Simulation summary

Compound & Space group & System & Method & Remark & Result \\
\hline
diamond cubic elemental silicon & - & S–vacancy pair (VSi–SSi), charge +1, spin 1/2, about Cs symmetry, nucleus: Si with 3 Si at 2.36 to 2.48 Å, 3.66 Å from the atom with the most spin, mean of 2 alike & HSE06 & the isotropic part lacks core polarization & ²⁹Si A-tensor principal component of least magnitude -34.6 MHz; middle principal silicon-29 HFC value by magnitude -36.3 MHz; ²⁹Si principal hyperfine coupling constant of largest magnitude -42.6 MHz \\
reaction [Ti(C$_2$H$_4$NO$_2$)(OH)$_3$(H$_2$O)](aq) ⇌ [TiO(C$_2$H$_4$NO$_2$)(OH)$_2$(H$_2$O)]⁻(aq) + H⁺(aq) & - & ligand, in any protonation state: glycinate & PBE0-D3(BJ)/SMD//B3LYP-D4 with no outer waters and a literature proton hydration energy & the same calculation in ωB97M-V/SMD missed its lab check; the method's mean absolute error on like measurements is 4.1 log units & −log K$_a$ at 25 °C 10.1 \\
gaseous NbF & - & name: niobium monofluoride & ωB97M-V//ωB97X-D3(BJ) & - & Nb 5s contribution to the hole orbital after ionisation without geometry relaxation 73 %; Nb 4d contribution to the hole orbital after ionisation without geometry relaxation 20 %; hole-orbital weight outside the occupied free-atom shells (vertical ionization) 7 %; rms radius of the orbital vacated by ionization without geometry relaxation 1.9 Å \\
p(2×1)-O/Mo(110) (0.5 ML, threefold hollow) & - & Cl atom (bonded to Ta; Cl-Ta 2.30 Å) of intact adsorbed TaCl5, adsorbed at a surface density of 0.89 × 10¹⁴ per cm² & PBEsol ΔSCF on r2SCAN+rVV10 geometries & its lab check passed, but had no case like this; at best metastable, as a reacted form is lower; a charge-transfer final state, so the main line may lie higher & chlorine 2p3/2 electron binding energy below the Fermi level after calibration against a single experimental peak 198.73 eV \\
β-Si$_3$N$_4$(0001) surface with OH and NH densities of 6.0 and 6.0 nm⁻², respectively & - & reaction O-H* + Mo(cht)(CO)3 → O-Mo(CO)3(cht·H)* (Mo(cht)(CO)3 = tricarbonyl(cycloheptatriene)molybdenum), 1.50 nm² of surface per supercell & optB88-vdW//r2SCAN+rVV10 & not checked against measurements; the slab has a lower form & final-state energy with products adsorbed, relative to reactants at infinite separation -0.66 eV \\
gas-phase formation of BBr$_2$SiH$_3$ and HBr from BBr$_3$ and SiH$_4$ by silylation & - & - & ωB97M-V//ωB97X-D3(BJ) & not checked against measurements & reaction enthalpy ΔH$_r$ (298 K) 78.7 kJ mol⁻¹; Δ$_r$G(100 °C, 1 bar) 65.8 kJ mol⁻¹; Δ$_r$G(200 °C, 1 bar) 62.5 kJ mol⁻¹; Δ$_r$G(300 °C, 1 bar) 59.2 kJ mol⁻¹; Δ$_r$G(400 °C, 1 bar) 55.8 kJ mol⁻¹ \\
a-InGaZnO$_4$ at a low density of 5.24 g/cm³ & - & In atom (bonded to 5 O; 3.35 Å from the defect) at interstitial H (charge -1; as H on metal; nearest metals Zn at 1.6 Å, Zn at 1.7 Å, In at 3.3 Å, Zn at 3.4 Å and Zn at 3.4 Å) & HSE06 on r2SCAN geometries & such values missed their lab check, which had only other elements; a learned potential made the glass; usually not the lowest form at this charge; the sign means little, as η is near 1 & ¹¹⁵In NQCC (C_Q) 237 MHz \\
the reaction Ru(cymene)(chd)* → Ru(chd)* + cymene* on Ru(0001) precovered with 0.6 cymene per nm² & - & 1.59 nm² cell, chd: 1,3-cyclohexadiene, cymene: p-cymene & optB88-vdW//rev-vdW-DF2 & the same calculation in rev-vdW-DF2 missed its lab check on clean surfaces' barriers; the barrier may be too high, as the path starts above the reactants' lowest state; the clean surface's value is doubtful & E$_{TS}$(covered) − E$_{TS}$(clean), both relative to the gas phase 0.16 eV \\
freestanding ($\bar{1}$01)-oriented monoclinic HfO$_2$ (P21/c) thin film with a thickness of 8 cation layers & - & biaxially strained by +1.5%, no adsorbates & one-shot HSE06 on r2SCAN+rVV10 orbitals and geometries & not checked against measurements; the k-mesh can miss a band edge & VBM depth below the mean vacuum level of the two faces 7.40 eV; electron affinity averaged over both surfaces 1.42 eV; calculated bandgap energy (counting any surface states) 5.98 eV \\
α-cristobalite SiO2(101) with 4.9 single silanols per nm² & - & C atom (in C3H9O3Si; bonded to 2 H, O and Si) of the adsorbed product of the step O-SiMe3* + O3 → O-SiMe2(CH2-OOOH)* (earlier: SiMe3(NMe2) binds at O-H and loses NMe2 as HNMe2), coverage 0.61 per nm² & HSE06 ΔSCF on r2SCAN+rVV10 geometries & its lab check passed, but had no case like this; the product may have lower forms & C 1s core ionization energy (relative to the vacuum level of the surface with no adsorbate, calibrated using one experimental peak) 291.44 eV \\
amorphous Ga2O3 & - & Ga atom (bonded to 4 O; 2.98 Å from the defect) at interstitial H (charge -1; as a hydroxyl; nearest metals Ga at 2.6 Å, Ga at 2.6 Å, Ga at 2.8 Å, Ga at 2.8 Å and Ga at 2.9 Å) & HSE06 on r2SCAN geometries & such values missed their lab check; a learned potential made the glass; metals trap two of the electrons, and in HSE06 such forms are almost never as stable as charge +1 & ⁷¹Ga quadrupole coupling C_Q (eQV_zz/h) -11.3 MHz \\
amorphous Si$_2$N$_2$O surface terminated with 1.7 NH$_2$, 3.4 OH and 3.4 NH groups per nm² & - & reaction O-H* + PH3 → O-PH2* + H2, 1.18 nm² of surface per supercell & r2SCAN+rVV10 & this method missed its lab check on barriers; its edge-sharing tetrahedra may be unusually reactive; one patch of a glass that a learned potential made; the slab has a lower form & reaction barrier from the adsorbed state 2.69 eV; apparent activation energy relative to the separated reactants 2.35 eV \\
Al on Nb's site in amorphous Ni60Nb40 & - & mean over sites & r²SCAN & not checked against measurements; a learned potential made the glass; only 2 sites gave a value & E$_{sub}$ with μ_Al and μ_Nb set to the bulk elements -0.58 eV \\
gaseous GaMe2(NHMe) & - & name: dimethyl(methylamido)gallium & PBE0-D3(BJ)//ωB97X-D3(BJ) & not checked against measurements & adiabatic IE 7.74 eV \\
wurtzite aluminium nitride & - & Cd atom occupying an Al lattice site (CdAl), defect charge of -1 & r²SCAN & - & off-centre shift of cadmium relative to the lattice site 0.04 Å \\
the first intermediate in the aqueous cleavage of the Si-O bond of SiF2-O in the ring SiF2O(SiH2O) (a cluster model of strained SiO2) by HF & - & 3 further explicit waters, etchant at 1 mol/L, associative path; at this point: adduct & ωB97M-V/SMD//B3LYP-D4 & - & Si(central)–O(leaving) Wiberg index 0.44; net atomic charge of the silicon centre from intrinsic atomic orbitals 1.98 e; partial charge on the leaving oxygen from intrinsic atomic orbital analysis -0.97 e \\
Si-Si oxidation in the Si(OH)$_3$-SiH$_3$ silicon cluster model by H$_2$O$_2$(aq) & - & with 4 more explicit water molecules and 1 mol dm⁻³ etchant, oxidation in more than one step, not the most favourable route found & PBE0-D3(BJ)/SMD//B3LYP-D4 & this method missed its lab check & largest free energy barrier at 25 °C measured from the reactants or any preceding minimum 83.4 kJ mol⁻¹ \\
boron nitride & F$\bar{4}$3m & intrinsic stacking fault (ISF) on (111), n = 10×10²⁰ cm⁻³ & r²SCAN & - & excess volume per unit fault area, ΔV/A 0.039 Å \\
W (110), bare & - & reaction Hf(NMe2)4 → C8H23HfN4* + H* (by C-H scission; Hf(NMe2)4 = tetrakis(dimethylamido)hafnium) at a full inhibitor layer of p-toluidine (bound by toluidine → C7H8N* + ½ H2; 2.0 per nm²), less one molecule per cell,, in-plane cell area 1.48 nm², pressure of the gas 10 Pa & transition-state theory on rev-vdW-DF2//r2SCAN+rVV10 & not checked against measurements; assumes that the H is carried off; with estimated vibrations & log10 of the net rate per site in s⁻¹ at 150 °C, for this reaction in the absence of competing ones -0.7; log10 of the net rate per site in s⁻¹ at 250 °C, for this reaction in the absence of competing ones -1.8; log10 of the net rate per site in s⁻¹ at 350 °C, for this reaction in the absence of competing ones -2.6 \\
hydroxylated m-ZrO$_2$($\bar{1}$11) at a bridging OH coverage of 4.5 nm⁻² & - & surface Zr atom (bonded to 6 O, and to N of the adsorbate; 1.5 Å below the adsorbate-free surface's top heavy atom) beside intact adsorbed SiMe2(NMe2)2, adsorbed at a surface density of 0.75 × 10¹⁴ per cm² & HSE06 ΔSCF on r2SCAN+rVV10 geometries & its lab check passed, but had no case like this; its calibration, in a metal, may not carry over; a bond of the surface opens; less sure for a transition metal in a compound & Zr 3d5/2 core ionization energy (relative to the vacuum level of the surface with no adsorbate, calibrated using one experimental peak) 185.97 eV \\
gas-phase ion-pair formation e⁻ + SnCl2(OEt) → SnCl(OEt)⁺ + Cl⁻ + e⁻ & - & - & ωB97M-V//ωB97X-D3(BJ) & not checked against measurements & reaction threshold energy from thermochemistry at 0 K 7.39 eV \\
Al-terminated θ-CuAl2(110) / 6 atomic planes of rock-salt TiN(001) / Al-terminated θ-CuAl2(110) junction & - & bottom-up layer order, 5:12:5 surface meshes in the common cell, largest strain 2.8%, in-plane misorientation of close-packed rows 16° between layers 1 and 2 and 16° between layers 2 and 3 & PBEsol + Landauer transport & the same calculation in r2SCAN missed its lab check on sharp joins of pure metals; an idealized interface; may not be converged; a lower structure may exist & resistance-area product 3.20 fΩ m²; mean electron reflectance 74.7 %; G/A (Landauer) 0.2333 ×10¹⁵ S/m² \\
substitutional nitrogen impurity (N_O) in an amorphous oxide of In and Ga in the atomic ratio 2:1 & - & O site, original bond lengths 1.83 Å (Ga), 2.03 Å (In), 2.11 Å (In) & HISS & a learned potential made the glass; not checked against measurements, and a related check on crystals missed; one site in one model & reaction energy ΔE for V_O (charge 0) + ½N$_2$ → filled site (charge -1) with E$_F$ at the conduction band minimum (negative if favourable) 0.28 eV; reaction energy ΔE for V_O (charge +2) + ½N$_2$ → filled site (charge -1) with E$_F$ at the conduction band minimum (negative if favourable) 0.13 eV \\
Mo substituting for S in free-standing monolayer 2H-MoS$_2$ & - & - & r2SCAN+rVV10 & not checked against measurements & neutral formation energy E$_{form}$ (μ_Mo from bcc Mo, μ_S from α-S) 5.26 eV; formation energy at q = 0 under molybdenum-rich conditions 3.87 eV; formation energy at q = 0 under sulfur-rich conditions 8.04 eV \\
alpha-aluminium oxide & R$\bar{3}$c & Fe atom occupying an Al lattice site (FeAl), charge -1, spin 2, about C1 symmetry, nucleus: Al with 6 O at 1.86 to 1.98 Å, 3.43 Å from the atom with the most spin & r2SCAN on HSE06 geometries & - & e²qQ/h of ²⁷Al -4.09 MHz; atomic spin population (Voronoi partitioning) 0.003 electrons \\
cobalt at the Σ13 (510) symmetric tilt boundary about the [001] axis in fcc copper & - & substitutional at Cu site, 1.02 solute atoms/nm² & LDA + Landauer transport & the same calculation in r2SCAN missed its lab check on pure metals' clean boundaries; the functionals differ widely on the added resistance; what a magnetic solute adds depends strongly on the functional; may not be converged & solute-induced increase in specific grain boundary resistance 0.091 fΩ m²; resistance-area product 0.200 fΩ m²; mean electron reflectance 18.5 %; G/A (Landauer) 0.9236 ×10¹⁵ S/m² \\
Si0.5Ge0.5(100)-(2×1), with one H on each dimer atom & - & F atom (in F4S, which has no bond to the surface; bonded to S; F-S 1.56 Å; one of 2 alike) of reacted SF6 (split into F4S (with no bond to the surface) and 2 × F (on Si)), coverage 0.82 per nm² & PBEsol ΔSCF on r2SCAN+rVV10 geometries & not checked against measurements; one random arrangement of the alloy; other products may be lower; less sure, as electrons probably drifted into a level that the hole pulls down; a charge-transfer final state, so the main line may lie higher & F 1s CLS vs. S-bonded F in gas-phase SF$_6$ -2.27 eV \\
cubic gallium(III) arsenide & - & Gd atom occupying a Ga lattice site (GdGa), defect conc. 1E20/cm³, charge 0 & PBEsol (partly with r2SCAN force constants) + T-matrix and Boltzmann transport & the same calculation in r2SCAN missed its lab check; from a small supercell, whose images affect the defect strongly & κ$_{ph}$ at 300 K for a 20 nm phonon-boundary scattering length 4.63 W/mK; κ$_{ph}$ at 300 K for a 100 nm phonon-boundary scattering length 8.05 W/mK; κ$_{ph}$ at 300 K for a 1000 nm phonon-boundary scattering length 11.7 W/mK \\
polar orthorhombic (space group No. 29) HfO$_2$ with Ca on 3.12% of cation sites, compensating V_O on 1.56% and uncompensated V_O on 1.56% of O sites & - & zero pressure, single Hf$_{31}$CaO$_{62}$ SQS realization, uniform (no nucleation or domain walls) switching via Pbcm with through-plane O displacement past the cations & r²SCAN & not checked against measurements & energy barrier for polarization reversal 176.6 meV per formula unit; total energy change on polarization reversal with the dopant configuration frozen 8.8 meV per formula unit; c-axis spontaneous polarization, half the polarization change on switching 67.7 μC cm⁻² \\
gaseous SiMe & - & name: methylsilicon & CCSD(T)//ωB97X-D3(BJ) & - & adiabatic EA 0.84 eV \\
the gas-phase reaction TaO(NEtMe)3 → TaO(NEtMe)2 + NEtMe & - & - & ωB97M(2)//PBE0-D3(BJ) & not checked against measurements & bond dissociation enthalpy at 298 K 388.1 kJ mol⁻¹ \\
electron-attachment-induced fragmentation of vapor-phase CoI(CO)$_3$ into Co(CO)$_3$⁻ and neutral I & - & - & ωB97M-V//ωB97X-D3(BJ) & not checked against measurements; the double hybrid and the other functionals disagree; a ground state's spin is unsure & reaction threshold energy from thermochemistry at 0 K 1.18 eV \\